At the DFT-r2SCAN level, a Ga atom (bonded to 4 O; to 5 O without the defect; 3.88 Å from the defect) at interstitial H (charge +1; as a hydroxyl; nearest metals Zn at 2.3 Å, Ga at 2.4 Å, In at 2.5 Å, In at 2.8 Å and Zn at 3.0 Å) in a-InGaZnO4 (cooling rate 3 K/ps) (remark: such values missed their lab check; a learned potential made the glass; includes a lasting rearrangement of the glass) shows a ⁷¹Ga quadrupolar coupling constant C_Q of 20.6 MHz and a ηQ of 0.84.

At the ωB97M-V//ωB97X-D3(BJ) level, the gas-phase dissociative electron attachment e⁻ + MoCp(OH) → Mo(OH) + Cp⁻ (remark: not checked against measurements) shows a thermodynamic threshold energy at 0 K of 2.32 eV.

At the ωB97M-V//ωB97X-D3(BJ) level, gaseous TaMe3 (name: trimethyltantalum) (remark: a ground state's spin is unsure; spin-contaminated) shows an energy change of the cation on relaxation from the neutral geometry of -0.27 eV and an energy change on structural relaxation of the anion after vertical electron attachment of -0.18 eV.

At the DFT-HSE06 level, a Fe dopant on a Hf site in monoclinic HfO2 [P21/c] (charge -2, spin 2, about C1 symmetry, nucleus: O with 3 Hf at 2.09 to 2.15 Å, 2.45 Å from the atom with the most spin) shows a Np↑ − Np↓ in the atom's PAW sphere of 0.016 electrons.

According to one-shot HSE06 on r2SCAN+rVV10 orbitals and geometries, an isolated slab with 8 metal-atom layers built from bulk P21/c ZrO2 in the (011) orientation (with 1 × (2 N in place of 3 O) per side per cell, in-plane cell area 38 Å²) (remark: not checked against measurements; the k-mesh can miss a band edge) has an electron affinity from the bulk CBM, averaged over both surfaces of 1.25 eV.

According to PW6B95-D3(BJ)//ωB97X-D3(BJ), the reactant complex of the gas-phase reaction CoCp(CO) + Si(NH2)4 → CoH(NHSi(NH2)3)Cp(CO) (triplet; second reactant: a molecular model of an amino group; surface modeled: silicon nitride) (remark: not checked against measurements) has a H_rel (298 K, separated reactants as zero) of -57.7 kJ/mol.

At the DFT (LDA) level, wurtzite Al0.75Sc0.25N co-doped with Zn (2.08% of cation sites) and Hf (2.08% of cation sites) (zero pressure, one Al34Sc12HfZnN48 SQS, single-domain state) (remark: the same calculation in r2SCAN+rVV10 missed its lab check) shows a piezoelectric coefficient d33 of 19.7 pm/V, a piezoelectric coefficient d31 of -7.3 pm/V, a piezoelectric coefficient d15 of -3.1 pm/V and an effective d33,f of a film clamped by its substrate, along c of 10.90 pm/V.

At the LAK + Boltzmann transport with a constant mean free path level, orthorhombic ScRuSi (geometry optimized at the r²SCAN level, axis convention b < a < c) (remark: the same calculation in r2SCAN missed its lab check; so anisotropic that a polycrystal's value can lie far from the mean) shows a Hall carrier concentration nH at 295 K (from the magnitude of the mean RH) of 1.57 ×10²² cm⁻³ and a Hall mobility at 295 K normalized to a 1 nm mean free path of 2.90 cm²/Vs.

At the HSE06 on r2SCAN geometries level, an O atom (bonded to 2 Ga and 2 Zn; 2.64 Å from the defect) at an O vacancy (charge +2; the missing O was bonded to 1 Ga and 3 Zn; nearest metals Ga at 2.5 Å, Zn at 2.6 Å, Zn at 2.7 Å, Zn at 2.8 Å and Ga at 3.6 Å) in amorphous gallium zinc oxide with an atomic Ga:Zn ratio of 1:1 (remark: such values missed their lab check; a learned potential made the glass; includes a lasting rearrangement of the glass) shows a C_Q (e²qQ/h) of ¹⁷O of -4.74 MHz.

At the DFT-r2SCAN level, an In atom (bonded to 6 O at 2.06 to 2.28 Å) in amorphous indium gallium oxide with an atomic In:Ga ratio of 3:1 (non-defective cell, melt-quench realization 2) (remark: such values missed their lab check, which had only other elements; a learned potential made the glass; the sign means little, as η is near 1) shows a C_Q (e²qQ/h) of ¹¹⁵In of -221 MHz and a ηQ of 0.96.

According to r2SCAN+rVV10, In-doped wurtzite AlN with In on 33.3% of cation sites ((0001) film, biaxial strain ε = -2%, one quasi-random cation arrangement in an Al32In16N48 cell) (remark: not checked against measurements) has a lattice parameter a of 3.177 Å and a c of 5.290 Å.

According to PBEsol + harmonic transition-state theory on rescaled r2SCAN geometries and vibrations, C migration by the interstitial mechanism in CoAl [Pm-3m] (under 1 bar each of CH4 and H2, as if the solution stayed dilute and no compound formed) (remark: not checked against measurements; run without spin, though r2SCAN would give the crystal moments) has a base-10 logarithm of the permeability in atoms per meter per second at 100 °C of -40.4, a base-10 logarithm of the permeability in atoms per meter per second at 400 °C of -10.0 and a base-10 logarithm of the permeability in atoms per meter per second at 800 °C of 4.3.

According to optB88-vdW//r2SCAN+rVV10, the reaction aniline → NHPh* + H* (by N-H scission) on clean NiAl(110) surface (lateral cell area: 0.92 nm²) (remark: r2SCAN+rVV10 missed its lab check on barriers) has an activation energy from the adsorbed state of 1.07 eV and a saddle-point energy relative to the isolated reactants of -0.01 eV.

According to B2GP-PLYP-D3(BJ)//ωB97X-D3(BJ), gaseous AuH (name: gold monohydride) (remark: not checked against measurements) has a vertical IP of 10.15 eV, a first adiabatic ionization energy of 10.15 eV, an EA (vertical) of 0.64 eV, an adiabatic electron affinity of 0.68 eV and a vertical detachment energy of the anion of 0.78 eV.

At the DFT-r2SCAN level, an O atom (bonded to 2 In, 1 Ga and 1 Zn; 2.51 Å from the defect) at interstitial H (charge -1; as H on metal; nearest metals In at 1.9 Å, In at 2.0 Å, Ga at 2.8 Å, Ga at 3.0 Å and In at 3.3 Å) in a-In–Ga–Zn–O with cation ratio In:Ga:Zn = 2:2:1 (remark: such values missed their lab check; a learned potential made the glass; usually not the lowest form at this charge) shows a C_Q (e²qQ/h) of ¹⁷O of 2.37 MHz and a ηQ of 0.32.

At the CCSD(T)//ωB97X-D3(BJ) level, gaseous Mo(O)Me (name: methyloxomolybdenum) (remark: not checked against measurements; a ground state's spin is unsure) shows an adiabatic electron affinity of 1.14 eV and a vertical detachment energy of the anion of 1.11 eV.

At the RPBE ΔSCF on r2SCAN+rVV10 geometries level, a surface Ta atom (bonded to 5 N, and to In of the adsorbate; 0.6 Å below the adsorbate-free surface's top heavy atom) beside reacted InMe3 (split into CH3In (on Ta) and 2 × CH3 (on Ta)) on clean cubic TaN(100) in a distorted geometry (0.65 nm⁻² coverage) (remark: its lab check passed, but had no case like this; the thin slab distorts; the surface is metastable, as it has a lower form; the slab is probably too thin, so it may be 0.4 eV off; its calibration, in a metal, may not carry over; other products may be lower) shows a Ta 4f7/2 BE (vs. EF, one-point calibration to experiment) of 23.63 eV.

At the RPBE on rescaled r2SCAN geometries level, a freestanding 1.1-nm-thick (111)-oriented thin film of cubic Rh [Fm-3m] (5 atomic layers thick, top surface covered by an ordered oxygen overlayer at 8 atoms nm⁻², T = 300 K, current ∥ [1-21]) (remark: not checked against measurements; functionals differ widely on its moments) shows a ballistic conductance per unit width of 22.2 G₀/nm, a Sharvin conductance per unit area of 1.55 ×10¹⁵ S/m², an area-normalized ballistic conductance relative to bulk of 0.686, a ratio of electrical conductivity to that of the bulk for a common constant relaxation time of 0.497 and a ballistic conductance normalized to the clean-film value in the same crystallographic direction of 0.872.

At the DFT-r2SCAN level, a missing O atom near the interface of SiO2 with 4H-SiC(11-20) (within a-SiO2, 4.7 Å beyond interface 2, first shell of 2 Si) (remark: one site in one model; not converged with the cell's size; the same calculation in HSE06 missed its lab check) shows a defect effective U parameter centered on charge state +1 of -1.29 eV.

At the LAK ΔSCF on r2SCAN geometries level, a hydroxyl's O at an O vacancy holding two H (charge +2) in amorphous In-Ga-Zn oxide (In:Ga:Zn = 4:1:1) (remark: a learned potential made the glass; some sites include a lasting rearrangement of the glass) shows an O 1s binding energy shift scatter (1σ, 4 sites) of 0.27 eV.

According to B2GP-PLYP-D3(BJ)//ωB97X-D3(BJ), the polar dissociation of an isolated PbOF2 molecule to PbOF⁺ and F⁻ by electron impact (remark: not checked against measurements; a ground state's spin is unsure) has a thermodynamic threshold energy at 0 K of 8.73 eV.

At the r2SCAN+rVV10 level, a shorted thin-film capacitor of wurtzite-structured GaN(0001) with O-terminated RuO2(101) as top and bottom electrodes (8 cation planes thick, rutile RuO2 strained to fit the film, single domain, at the interface that the polarization points away from) (remark: not checked against measurements; the electrode is strained by up to 5.2%; an electrode reconstructed; an interface reacted) shows a film–electrode spacing, measured from the outermost cations to the first electrode plane of 1.55 Å, a rumpling of the electrode's first atomic plane of 2.38 Å, a Bader charge per unit area of the electrode half nearer the interface of -1.50 e/nm², an average net Bader charge of the outermost N in the film of -1.16 e and a maximum N–cation rumpling at the film's termination (positive for N outward) of 2.47 Å.

According to HSE06 (partly with r2SCAN force constants) + T-matrix and Boltzmann transport, a Nb dopant on a Si site in zinc blende Ge0.5Si0.5 (modeled as ordered, 1 x 10^20 defects per cm^3 of charge -1 and 2 unpaired spins, ignoring phonon scattering by free carriers, within the RTA at 300 K) (remark: the same calculation in r2SCAN missed its lab check on dopants that give free carriers; leaves out scattering by the defect's spin or reorientation; from a small supercell, whose images affect the defect strongly; the real, disordered material conducts heat much less well) has a frequency up to which the spectral thermal conductivity integrates to 50% of κ_lat of 1.3 THz and a phonon mean free path ℓ at which the normalised accumulated κ is 50% of 850 nm.

According to RPBE//rev-vdW-DF2, the reaction Ir(cod)(Cp)* + H* → Ir(cod)* + CpH* on Ir(211) (cod: 1,5-cyclooctadiene) (remark: this method puts whole depositions too far uphill) has an energy of reaction with all species adsorbed separately of -3.21 eV.